DFT results

With PBEsol, we obtain for a (100) film of RuCoNiAl (about 7 Å thick, with Pt for the outermost Al) a net moment of 0.74 μB per atom.
With rev-vdW-DF2, we obtain for FeIr₂Rh (110) in No. 25 (8.7 Å film) (remark: not the ground state) a net moment of 0.58 μB per atom.
Calculations on the (100) surface of Ca2CuFeO3S in P4/nmm (9.4 Å film) with r2SCAN yield a net moment of 0.59 μB per atom.
Calculations on Fe₃PtNi₂ (110) in No. 123 (7.3 Å film) with LDA yield a net moment of 1.70 μB per atom.
Calculations on a 2D sheet of TiCo₂Se₃ in No. 11 (1 layer) with rVV10 yield a net moment of 0.57 μB per atom.
With rVV10, we obtain for NiRe₂O₈ (nickel perrhenate) in No. 164 a net moment of 0.18 μB per atom.
With PBEsol, we obtain for U₂Pt₂In (100) in No. 136 (3.7 Å film) a net moment of 0.61 μB per atom.
With r2SCAN, we obtain for a (112̄0)-oriented film of Pt₇Ni₂ (about 7 Å thick ({211} on the underlying cubic axes)) a net moment of 0.47 μB per atom.
With r2SCAN, we obtain for half-Heusler ErNiSb a net moment of 1.00 μB per atom.
Calculations on MnFe2Co3 in Cmmm with HSE06 yield a net moment of 2.60 μB per atom.
Calculations on hcp Ni in P63/mmc with LDA yield a net moment of 0.59 μB per atom. Experiment gives Ni (fcc, Fm-3m) a saturation moment per atom of 0.61 μB (298 K).
With HSE06, we obtain for CoAgCu₂ (112̄0) in No. 160 (7.8 Å film) a net moment of 0.50 μB per atom.
Calculations on CsCuF₃ in No. 127 with vdW-DF-cx yield a net moment of 0.00 μB per atom.
With LDA (VWN), we obtain for the (001) surface of MnSi₂ (manganese disilicide) in No. 139 (11.0 Å film) a net moment of 0.11 μB per atom.
Calculations on Sc₃Mn₂IrGe₃ in No. 38 with vdW-DF-cx yield a net moment of 0.64 μB per atom.
With SCAN+rVV10, we obtain for Ti₂TaCrN₃ in No. 12 a net moment of 0.14 μB per atom.
Calculations on the (101) surface of Fe8Sn in I4/mmm (12.9 Å film) with r2SCAN yield a net moment of 2.46 μB per atom.
Calculations on UCu₂As₂ (112̄0) in No. 164 (8.0 Å film) with rVV10 yield a net moment of 0.40 μB per atom.
With r2SCAN, we obtain for Co2NiGa3 in P-3m1 a net moment of 0.31 μB per atom.
With r²SCAN+D3(BJ), we obtain for NbVMo2Se6Te2 in Imm2 a net moment of 0.16 μB per atom.
Calculations on HfFeNi₄ in No. 160 with r2SCAN yield a net moment of 0.71 μB per atom.
With vdW-DF-C09, we obtain for a (001)-oriented film of Fe₂Ir₅Ni₂ (about 11 Å thick (on the ordered crystal's own axes), with Ru for the outermost Fe) a net moment of 0.22 μB per atom.
With BLYP, we obtain for clinopyroxene CaFeGe₂O₆ a net moment of 0.40 μB per atom.
Calculations on the (110) surface of ScHfIrCo in F-43m (4.5 Å film) with PBEsol yield a net moment of 0.00 μB per atom.
With r2SCAN, we obtain for GdCu (110) in No. 221 (14.6 Å film) a net moment of 3.74 μB per atom.
Calculations on CoPd₂ (001) in No. 71 (4.0 Å film) with PBEsol+SOC yield a net moment of 0.97 μB per atom.
Calculations on Co2Pd3Ni4 in C2/m with HSE06 yield a net moment of 0.92 μB per atom.
With r2SCAN, we obtain for TaCo₅Al₄ (101) in No. 123 (8.2 Å film) a net moment of 0.43 μB per atom.
With HSEsol, we obtain for Mn₄NiAuN₂ (112̄0) in No. 187 (5.6 Å film) a net moment of 1.94 μB per atom.
With PBEsol, we obtain for a (100)-oriented film of PtZn₃ (about 8 Å thick, with Co for the outermost Pt) (remark: doubtful) a net moment of 0.11 μB per atom.
With HSE06, we obtain for Hf₂MnO₃ in No. 190 a net moment of 0.52 μB per atom.
Calculations on Cr₂Pd₃Pt₅ in No. 6 with HSE06 (remark: not the ground state; doubtful: the cell isn't fully relaxed) yield a net moment of 0.64 μB per atom.